Simulation summary

Q: What does PBEsol give for InAl₃As₂Sb₂ in P3m1, no. 156?
A: The bulk modulus is 56 GPa.

Q: What does MACE-MPA-0 (machine-learned potential) give for RbKBa₄Bi₂O₁₀ in C2/m, no. 12?
A: The bulk modulus is 64 GPa.

Task: estimate the MACE-MPA-0 (machine-learned potential) result for Co₄Pt₃ in I4/mmm, no. 139.
Answer: bulk modulus 240 GPa

Q: What does PET-MAD-S 1.6 (machine-learned potential) give for IrRhIn₂ in Fm3̄m, no. 225?
A: The bulk modulus is 156 GPa.

Q: What does MACE-MPA-0 (machine-learned potential) give for Zr₈Sn in I4/mmm, no. 139?
A: The bulk modulus is 94 GPa.

Task: estimate the r2SCAN result for BeZnCd₂SeTe₃ in Cm, no. 8.
Answer: bulk modulus 48 GPa

Q: What does PET-OMAD-S (machine-learned potential) give for ZrTiSi in I4/mmm?
A: The bulk modulus is 122 GPa.

Q: What does SevenNet-0 (machine-learned potential) give for In₃AlGaP₅ in C222₁, no. 20?
A: The bulk modulus is 64 GPa.

Task: estimate the WC result for CsKH₂Br₄ in I422, no. 97.
Answer: bulk modulus 13 GPa

Q: What does PET-MAD-S 1.6 (machine-learned potential) give for CaIn₂SnBi₂ in Pmc2₁, no. 26 (remark: doubtful: it relaxed to a cell whose proportions differ from the given one's by over 8%)?
A: The bulk modulus is 33 GPa.

Task: estimate the PBEsol result for LaGa₃ in C2/m, no. 12.
Answer: bulk modulus 75 GPa

Q: What does PET-OMAD-S (machine-learned potential) give for AuAgBiSe₃ in P2₁/m, no. 11?
A: The bulk modulus is 39 GPa.

Q: What does HSE06 give for Sr₄Po₃S in Pm3̄m, no. 221?
A: The bulk modulus is 34 GPa.

Task: estimate the SevenNet-l3i5 (machine-learned potential) result for CuSi₂P₃ in Cm, no. 8.
Answer: bulk modulus 88 GPa

Q: What does HSE06 give for La₂Ir₂ZnPd in C2/m, no. 12?
A: The bulk modulus is 128 GPa.

Task: estimate the PET-OMat-S (machine-learned potential) result for B4Si4Ge4AsP3 in P-4.
Answer: bulk modulus 104 GPa

Task: estimate the MACE-MPA-0 (machine-learned potential) result for Sc₅Sb₂As₂S in Imm2, no. 44.
Answer: bulk modulus 72 GPa

Task: estimate the PBEsol result for Mg₂Sc₂Co in I4/mmm, no. 139.
Answer: bulk modulus 55 GPa

Q: What does SevenNet-0 (machine-learned potential) give for Ta₆Nb in R3̄, no. 148?
A: The bulk modulus is 194 GPa.

Q: What does PET-OMat-S (machine-learned potential) give for SrGaAlS₄ in P4/nbm, no. 125?
A: The bulk modulus is 34 GPa.

Q: What does PET-MAD-S 1.6 (machine-learned potential) give for ordered PdSe₀.₈₇₅S₀.₁₂₅ in P1, no. 1?
A: The bulk modulus is 107 GPa.

Task: estimate the SevenNet-l3i5 (machine-learned potential) result for AgAuO₃ in Cc, no. 9.
Answer: bulk modulus 65 GPa

Q: What does r2SCAN give for Mg₃LuSc₂N₃O₃ in C2/m, no. 12?
A: The bulk modulus is 181 GPa.

Q: What does r2SCAN give for dihafnium silicide (Hf₂Si) in P6̄2m, no. 189?
A: The bulk modulus is 145 GPa.